Simulation summary

Task: estimate the r2SCAN meta-GGA result for copper molybdenum oxide (Cu2MoO4) (C2/c).
Answer: ρ_calc 4.12 g/cm³, energy above the lowest-energy combination of other phases 93 meV per atom and energy of cohesion 4.86 eV per atom

Task: estimate the r2SCANh result for Ni4ScIn6SnO16 (P2/m).
Answer: enthalpy of formation -1.84 eV per atom